{"formula": "Zr₄RuCu", "sg": "Cmmm", "xc": "r2SCAN", "electrons outside the atoms per formula unit": 0.31}
{"formula": "LiTaO₃ (lithium tantalate)", "sg": "Pnma", "case": "substitutional W impurity at the Ta site (WTa)", "xc": "r²SCAN with HSE06 band edges", "transition level above valence band (+1/0) [eV]": 3.38, "transition level below conduction band (+1/0) [eV]": 0.86, "transition level above valence band (0/-1) [eV]": 4.15, "transition level below conduction band (0/-1) [eV]": 0.09}
{"formula": "CuAlSeS", "sg": "Cc", "xc": "r2SCAN", "remark": "signs depend on the cell's orientation", "ions' part of the Pockels coefficient (r53) [pm/V]": 0.06, "ions' part of the Pockels coefficient (r51) [pm/V]": 0.65, "ions' part of the Pockels coefficient (r42) [pm/V]": -0.63, "ions' part of the Pockels coefficient (r62) [pm/V]": 0.01, "ions' part of the Pockels coefficient (r13) [pm/V]": 0.51, "ions' part of the Pockels coefficient (r23) [pm/V]": -0.48}
{"formula": "orthorhombic barium disilicide", "xc": "HSE06 + SOC", "undoped conductivity over relaxation time (a, 600 K) [×10¹⁸ per Ω m s]": 3.5e-05, "undoped conductivity over relaxation time (b, 600 K) [×10¹⁸ per Ω m s]": 2.8e-05, "undoped conductivity over relaxation time (b, 900 K) [×10¹⁸ per Ω m s]": 0.0033, "undoped conductivity over relaxation time (c, 600 K) [×10¹⁸ per Ω m s]": 2.7e-05}
{"formula": "PbB5O7F3", "sg": "Cmc21", "case": "at 300 K", "xc": "r2SCAN", "lattice thermal conductivity (a) [W/(m K)]": 1.8, "lattice thermal conductivity (b) [W/(m K)]": 0.66, "lattice thermal conductivity (c) [W/(m K)]": 1.8}
{"formula": "La₃AgO₆", "sg": "P2/m", "case": "substitutional Hf impurity at the La site (HfLa), 2n position, fractional coordinates 0.39, 0.5, 0.23, decomposition products as chemical reservoirs", "xc": "r²SCAN with HSE06 band edges", "remark": "further charges may be stable", "formation energy with Fermi level at valence band top (charge +1) [eV]": -0.07}
{"formula": "FeRhPt₂", "sg": "I4/mmm", "xc": "r²SCAN + SOC", "orbital moments (spins along c, Fe) [μB]": 0.066, "orbital moments (spins along c, Rh) [μB]": 0.071, "orbital moments (spins along c, Pt) [μB]": 0.078, "orbital moments (spins along a, Fe) [μB]": 0.088, "orbital moments (spins along a, Rh) [μB]": 0.039, "orbital moments (spins along a, Pt) [μB]": 0.092}
{"formula": "Sr₅Ca₃Si₄", "sg": "Pm", "case": "electrons as charge carriers", "xc": "r²SCAN + SOC", "remark": "The undoped crystal's own electrons and holes change the coefficient by 10 μV/K or more up to 10¹⁹ per cm³ at 900 K, and the second set's often at heavier doping and lower temperature too. Those values hang on the gap, and on giving electrons and holes the same relaxation time. r2SCAN usually makes a gap too narrow. HSE06 gives these bands a gap of 0.84 eV", "highest power factor over relaxation time (600 K) [×10¹⁰ W/(m K² s)]": 18, "highest power factor over relaxation time (900 K) [×10¹⁰ W/(m K² s)]": 31}
{"formula": "La₄Zn", "sg": "I4/mmm", "xc": "r2SCAN", "field gradient's asymmetry (Zn)": 0.00}
{"formula": "LiBaP", "sg": "P6₃/mmc", "case": "holes", "xc": "HSE06 + SOC", "highest power factor over relaxation time (with a coefficient of at least 100 microvolt per K, 600 K) [×10¹⁰ W/(m K² s)]": 22}
{"formula": "Ca₂Pt₂Si₃", "sg": "Cmcm", "xc": "r2SCAN", "field gradient Vzz (Pt) [×10²¹ V/m²]": -18.0, "field gradient's asymmetry (Pt)": 0.39}
{"formula": "Hf₄VIr₃", "sg": "I4/mmm", "xc": "r2SCAN", "quadrupole coupling size (V) [MHz]": 0.108}
{"formula": "Ni₅Pt", "sg": "Cm", "xc": "r²SCAN + SOC", "magnetic anisotropy constant [MJ/m³]": 1.27, "magnetic anisotropy energy [meV per magnetic atom]": 0.11, "magnetic anisotropy field [T]": 4.6, "magnetic hardness parameter": 1.83, "bound on the energy product [kJ/m³]": 95}
{"formula": "C40 niobium disilicide", "sg": "P6₂22", "xc": "r2SCAN", "rms displacement along one axis at 298 K (Nb) [Å]": 0.048, "rms displacement along one axis at 298 K (Si) [Å]": 0.065}
{"formula": "MoFeB", "sg": "Pnma", "xc": "r²SCAN + SOC", "orbital moments (spins along [0.80 0 1], Fe) [μB]": 0.050}
{"formula": "CaPtSi₂", "sg": "Cmcm", "xc": "r2SCAN", "field gradient Vzz (Pt) [×10²¹ V/m²]": -19.2, "field gradient's asymmetry (Pt)": 0.67}
{"formula": "LaFeIn2", "sg": "Cmcm", "xc": "r²SCAN + SOC", "orbital moments (spins along b, La) [μB]": -0.019}
{"formula": "Mg₆Pt₂Au", "sg": "P3̄m1", "xc": "r2SCAN", "field gradient Vzz (Au) [×10²¹ V/m²]": 4.25, "field gradient's asymmetry (Au)": 0.00, "quadrupole coupling size (Au) [MHz]": 56.2, "highest NQR line (Au) [MHz]": 28.1}
{"formula": "Hf₃Co₂Ir", "sg": "Cmmm", "xc": "r²SCAN + SOC", "orbital moments (spins along c, Ir) [μB]": 0.030, "orbital moments (spins along b, Ir) [μB]": 0.032}
{"formula": "MgVIr₂", "sg": "P4/mmm", "xc": "r²SCAN + SOC", "orbital moments (spins along c, Ir) [μB]": 0.006, "orbital moments (spins along a, Ir) [μB]": 0.014}
{"formula": "NiPt₄Cu", "sg": "P4/mmm", "xc": "r²SCAN + SOC", "orbital moments (spins along c, Ni) [μB]": 0.021, "orbital moments (spins along a, Ni) [μB]": 0.000}
{"formula": "Na₄PbO₄ (sodium orthoplumbate)", "sg": "P1̄", "case": "substitutional Mn impurity at the Pb site (MnPb)", "xc": "r²SCAN with HSE06 band edges", "remark": "further charges may be stable", "transition level above valence band (+2/+1) [eV]": 0.39}
{"formula": "Cs₂IrCl₂F₄", "sg": "I4/mmm", "xc": "r²SCAN+rVV10", "calculated band gap with spin-orbit coupling [eV]": 0.59}
{"formula": "K₂Ce₂MnSe₆", "sg": "C2/m", "xc": "r²SCAN + SOC", "orbital moments (spins along [1 0 0.04], Ce) [μB]": -0.095, "orbital moments (spins along [1 0 0.04], Mn) [μB]": 0.014, "orbital moments (spins along b, Mn) [μB]": 0.015}
{"formula": "MnPdAl₂", "sg": "P4/mmm", "xc": "r2SCAN", "universal anisotropy index": 3.6}
{"formula": "Hf₃CuAu₂Al₃", "sg": "P6̄2m", "case": "Mössbauer hyperfine parameters of 197Au", "xc": "r2SCAN", "quadrupole splitting (Au) [mm/s]": -2.51, "field gradient Vzz (Au) [×10²¹ V/m²]": -23.6, "field gradient's asymmetry (Au)": 0.00}
{"formula": "LiMn₅Br₁₂", "sg": "C2/m", "xc": "r2SCAN", "Curie Weiss temperature [K]": 26}
{"formula": "La8PtCu2", "sg": "C2/m", "xc": "r2SCAN", "field gradient Vzz (Pt) [×10²¹ V/m²]": 7.60, "field gradient's asymmetry (Pt)": 0.57}
{"formula": "Mg₅Ir₂AgIn₂", "sg": "P4/mbm", "xc": "r2SCAN", "field gradient Vzz (Ir) [×10²¹ V/m²]": 4.83, "field gradient's asymmetry (Ir)": 0.30, "quadrupole coupling size (Ir) [MHz]": 95.2, "highest NQR line (Ir) [MHz]": 48.3}
{"formula": "YPt2B", "sg": "P6222", "xc": "r2SCAN", "lowest plasmon [eV]": 11.34, "width of hyperbolic range [eV]": 0.00}
{"formula": "Bi₂PdZrO₆", "sg": "C2", "case": "substitutional Nb impurity at the Zr site (NbZr), at the allowed chemical potentials that minimize its formation energy", "xc": "r²SCAN with HSE06 band edges", "remark": "further charges may be stable", "formation energy with Fermi level at valence band top (charge +1) [eV]": -1.31}
{"formula": "Sc₂AuZn₃", "sg": "Fmmm", "case": "Mössbauer hyperfine parameters of 197Au", "xc": "r2SCAN", "quadrupole splitting (Au) [mm/s]": 3.96, "field gradient Vzz (Au) [×10²¹ V/m²]": 37.3, "field gradient's asymmetry (Au)": 0.03}